Computed values

niobium monocarbide (NbC) (space group Fm3̄m), interstitial O (Oᵢ) diffusion, resting configuration: O substitutes for C and expels it, in 1 bar H₂O + 1 bar H₂, ideal dilute solution without compound formation
functional: r2SCAN + harmonic transition-state theory
remark: not checked against measurements; the defect's cell may have distorted, which slightly raises its energy; reaching this path from the most stable site may cost more
log10 permeability in atoms/(m·s) at 100 °C: -47.5
log10 permeability in atoms/(m·s) at 400 °C: -17.2
log10 permeability in atoms/(m·s) at 800 °C: -3.0

hafnium (Hf) (space group P6₃/mmc), interstitial Cl (Clᵢ) diffusion, in the (001) plane, along the fastest direction, HCl and H₂ at 1 bar each, hypothetical dilute solid solution with no compound phases
functional: r2SCAN+rVV10 + harmonic transition-state theory on rescaled r2SCAN geometries and vibrations
remark: not checked against measurements
log10 permeability in atoms/(m·s) at 100 °C: -11.2
log10 permeability in atoms/(m·s) at 400 °C: 1.5
log10 permeability in atoms/(m·s) at 800 °C: 7.6

AuAl2 (space group Fm-3m), S migration by the interstitial mechanism, at rest S takes a site of Au and pushes that atom out, under 1 bar each of H2S and H2, as if the solution stayed dilute and no compound formed
functional: RPBE + harmonic transition-state theory on rescaled r2SCAN geometries and vibrations
remark: not checked against measurements; the lowest interstitial has a host atom off its site, which may take a high barrier to reach; in the undisturbed crystal it would dissolve less, bind to vacancies more strongly and perhaps move faster
log10 permeability in atoms/(m·s) at 100 °C: -15.5
log10 permeability in atoms/(m·s) at 400 °C: 0.8
log10 permeability in atoms/(m·s) at 800 °C: 8.5

dinickel silicide (Ni₂Si) (space group Pnma), interstitial Br (Brᵢ) diffusion, Br on the Si site with that atom kicked out in the ground state, along the fastest diffusion direction, [001], HBr and H₂ at 1 bar each, assuming a dilute solution and no compound formation
functional: PBEsol + harmonic transition-state theory on rescaled r2SCAN geometries and vibrations
remark: not checked against measurements; the whole cell distorts with the interstitial, so it may depend much on the cell's size; the small cell strains the interstitial, raising its energy; the small cell strains the saddle, raising its energy; the whole cell distorts at a saddle, so it may depend much on the cell's size; one saddle of the network is mostly a move of host atoms, with an assumed prefactor; an unconverged hop may be higher; a lower path may have been missed
log10 permeability in atoms/(m·s) at 100 °C: -98.4
log10 permeability in atoms/(m·s) at 400 °C: -47.0
log10 permeability in atoms/(m·s) at 800 °C: -23.2

MoSi2 (space group I4/mmm), Cl migration by the interstitial mechanism, on the way Cl takes a site of Si and pushes that atom out, in the fastest direction, within the (001) plane, under 1 bar of Cl2, as if the solution stayed dilute and no compound formed
functional: r2SCAN + harmonic transition-state theory
remark: not checked against measurements; one saddle of the network is mostly a move of host atoms, with an assumed prefactor
log10 permeability in atoms/(m·s) at 100 °C: -111.0
log10 permeability in atoms/(m·s) at 400 °C: -53.5
log10 permeability in atoms/(m·s) at 800 °C: -26.9

tungsten carbide (WC) (space group P6̄m2), interstitial F (Fᵢ) diffusion, F kicks out C and occupies its site en route, parallel to [001], the direction of fastest transport, in 1 bar HF + 1 bar H₂, dilute-solution approximation, ignoring compound precipitation
functional: PBEsol + harmonic transition-state theory on rescaled r2SCAN geometries and vibrations
remark: not checked against measurements; a lower path may have been missed
log10 permeability in atoms/(m·s) at 100 °C: -101.4
log10 permeability in atoms/(m·s) at 400 °C: -48.2
log10 permeability in atoms/(m·s) at 800 °C: -23.5

tantalum diboride (TaB₂) (space group P6/mmm), interstitial O (Oᵢ) diffusion, 1 bar O₂ atmosphere, fastest transport direction, lying in the (001) plane, ideal dilute solution assumed, compound formation excluded
functional: PBEsol + harmonic transition-state theory on rescaled r2SCAN geometries and vibrations
remark: not checked against measurements; the real crystal is probably full of vacancies, unlike this ideal one; a lower path may have been missed
log10 permeability in atoms/(m·s) at 100 °C: -16.9
log10 permeability in atoms/(m·s) at 400 °C: -1.6
log10 permeability in atoms/(m·s) at 800 °C: 5.5

molybdenum mononitride (MoN) (space group Pnma), interstitial C (Cᵢ) diffusion, C on the N site with that atom kicked out in the ground state, along the fastest diffusion direction, [001], CH₄ and H₂ at 1 bar each, assuming a dilute solution and no compound formation
functional: PBEsol + harmonic transition-state theory on rescaled r2SCAN geometries and vibrations
remark: not checked against measurements; the defect's cell may have distorted, which slightly raises its energy; a lower path may have been missed; reaching this path from the most stable site may cost more
log10 permeability in atoms/(m·s) at 100 °C: -77.6
log10 permeability in atoms/(m·s) at 400 °C: -30.5
log10 permeability in atoms/(m·s) at 800 °C: -8.5

ditantalum nitride (Ta₂N) (space group P3̄1m), interstitial P (Pᵢ) diffusion, P replacing N at rest, the N atom expelled, fastest in-plane direction of (001), 1 bar PH₃ + 1 bar H₂, ideal dilute solution, no compound phase
functional: r2SCAN+rVV10 + harmonic transition-state theory on rescaled r2SCAN geometries and vibrations
remark: not checked against measurements; the lowest interstitial has a host atom off its site, which may take a high barrier to reach; in the undisturbed crystal it would dissolve less, bind to vacancies more strongly and perhaps move faster; one saddle of the network is mostly a move of host atoms, with an assumed prefactor; reaching this path from the most stable site may cost more
log10 permeability in atoms/(m·s) at 100 °C: -41.2
log10 permeability in atoms/(m·s) at 400 °C: -12.8
log10 permeability in atoms/(m·s) at 800 °C: 0.5

TiAlN₂ (space group I4₁/amd), interstitial Cl (Clᵢ) diffusion, stable site: Cl in place of N, N pushed out, fastest path inside the (001) plane, 1 bar partial pressure of Cl₂, dilute, no compound forming
functional: RPBE + harmonic transition-state theory on rescaled r2SCAN geometries and vibrations
remark: not checked against measurements; the small cell strains the interstitial, raising its energy; the small cell strains the saddle, raising its energy; a lower path may have been missed
log10 permeability in atoms/(m·s) at 100 °C: -125.2
log10 permeability in atoms/(m·s) at 400 °C: -61.8
log10 permeability in atoms/(m·s) at 800 °C: -32.4